Calculations on Ba2Cd3AuGe4 (C222) with DFT-LDA yield a density of states within about 0.2 eV of the Fermi level of 0.194 states/eV per atom.
With PET-OMat-S (machine-learned potential), we obtain for In4Al2NSb3As2 (Pm) a formation energy of -0.1 eV per atom.
With LAK, we obtain for NbV2Mn3Al6 (Imm2) (remark: doubtful: it includes the strain energy of another functional's geometry) a formation energy of -0.1 eV per atom.
Calculations on chalcopyrite LiInSe2 (I-42d) with r²SCAN (remark: without LO-TO splitting) yield a highest zone-center phonon frequency of 344 cm⁻¹.
With SG4, we obtain for RbNaMg2Sb2 (P4mm) (remark: doubtful) a mean electronic relative permittivity of 8.780 and a long-wavelength refractive index (mean over directions) of 2.963.
Calculations on Mo4W3Al (Pmmm) with r²SCAN yield a density of 12.80 g/cm³, a mean distance to the nearest neighbour of 2.699 Å, a lattice constant a of 3.171 Å, a lattice constant b of 4.444 Å, a lattice constant c of 8.860 Å and a mean distance from the Mo site to its first shell of neighbours of 2.877 Å.
Calculations on LaPdAsF (P4/nmm) with GGA-PBEsol yield a density of states within about 0.2 eV of the Fermi level of 0.911 states/eV per atom, a shear modulus (Hill average) of 41.85 GPa, a Young's modulus (Hill average) of 110.9 GPa, an elastic constant C11 of 158.4 GPa, an elastic constant C12 of 70.23 GPa and an elastic constant C13 of 89.17 GPa.
Calculations on Na2SrAsF (P4/mmm) with AK13 yield a calculated band gap of 2.2 eV.
Calculations on RbTaF6 (Fm-3m) (ε_[001] = +2%, uniaxial) with r2SCAN+D3(BJ)-ATM yield a calculated band gap of 7.3 eV.
With GGA-PBEsol, we obtain for In2BP3 (I-4m2) ((001)-plane biaxial strain: -3.6%) a strain normal to the (001) plane of 2.916 %.
With SCAN+rVV10, we obtain for Ga2At3 (I4_1/amd) ((110)-plane biaxial strain: -0.75%) a volume of 36 Å³ per atom.
Calculations on KLaF4 (P4/mmm) (cell parameters taken from RbLaF4) with r²SCAN yield a mean distance to the nearest neighbour of 2.512 Å and a mean distance from the K site to its 8 nearest neighbours of 2.800 Å.